Computed values

With HSE06 on r2SCAN geometries, we obtain for an O atom (bonded to 2 In and 1 Ga at 1.86 to 2.11 Å) in amorphous InGaZnO4 (defect-free, quenched sample 6) (remark: such values missed their lab check; a learned potential made the glass) an electric quadrupole coupling constant C_Q of the O-17 nucleus of 6.14 MHz. Calculations on the reaction O-[C3H9Si]* + Si2Cl6 → O-Si(SiCl3)Cl2* + [C3H9Si]Cl at a full inhibitor layer of (dimethylamino)trimethylsilane (bound by SiMe3(NMe2) + H* → SiC3H9* + C2H7N; 2.8 per nm²) on amorphous SiO2 surface with an OH density of 4.1 nm⁻² (1.45 nm² of surface per supercell) with optB88-vdW//r2SCAN+rVV10 (remark: not checked against measurements; an unconfirmed saddle; one patch of a glass that a learned potential made; the slab has a lower form) yield a ΔETS (vs. separated reactants) of 1.35 eV and a barrier height measured from the adsorbed state of 2.08 eV.